Computed values

rev-vdW-DF2 predicts that Pt₈Te₃Se₅ (Cm, #8) has an electronic DOS in a window of about ±0.4 eV centered on the Fermi energy of 0.490 states/eV per atom and a ΔH_mix relative to PtTe (R3̄m) and PtSe (R3̄m) of -0.996 meV atom⁻¹.
HSE06 gives the point defect Br_Te in NaCl-type GaTe (1 in 27) (remark: doubtful) an electronic DOS in a window of about ±0.4 eV centered on the Fermi energy of 0.414 states/eV per atom.
r²SCAN+SOC predicts that a neutral Te vacancy in La2PTe (R-3m) (28-atom cell) has an electronic DOS in a window of about ±0.4 eV centered on the Fermi energy of 0.511 states/eV per atom.
r2SCAN predicts that the neutral point defect Bᵢ in Ru₅Mo₂W (Fmm2, #42) (32-atom cell) has an electronic DOS in a window of about ±0.4 eV centered on the Fermi energy of 0.737 states/eV per atom.